{"formula": "NbW3S7Se", "sg": "P3m1", "case": "Bi substituting for Se, 1 in 4", "xc": "r2SCAN+rVV10", "density of states within about 0.4 eV of the Fermi energy [states/eV per atom]": 0.135}
{"formula": "Ni3Cu4", "sg": "R3m", "case": "substitutional silver impurity at the copper site (Ag_Cu) (site 1 of 4), 25% Ag", "xc": "GGA-PBEsol", "density of states within about 0.4 eV of the Fermi energy [states/eV per atom]": 0.949, "spin polarization near EF [%]": -26.37, "net spin magnetisation per cell [μB]": 0.769, "maximum site-projected spin moment [μB]": 0.492}